Calculated properties

Calculations on Hf₃Nb₃C₂N₄ (Cm, No. 8) with PET-OMat-S (machine-learned potential) yield a V/N of 11.6 A^3/atom.